Simulation summary

Crystal & System & Functional & Remark & Areal density of contacts from the film's Hf to the electrode's W [per nm²] & Shortest length of contacts from the film's Hf to the electrode's W [Å] & Mean length of contacts from the film's Hf to the electrode's W [Å] \\
\hline
short-circuited W(111)/Hf0.5Zr0.5O2(001)/W(111) capacitor with a polar Pca2_1 film & 8 cation planes thick, ordered alloy, bcc W strained to fit the film, abrupt single-domain model, polarization counted from cubic fluorite, at the interface that the polarization points toward & r²SCAN+rVV10 & not checked against measurements; the electrode is strained by up to 6.7%; the film reconstructed here & 18.9 & 2.93 & 3.46 \\